First-principles data

Zn2TeSe in P-4m2 | Stillinger-Weber (force field) | energy of mixing from ZnTe and ZnSe in the F-43m structure 16.90 meV/atom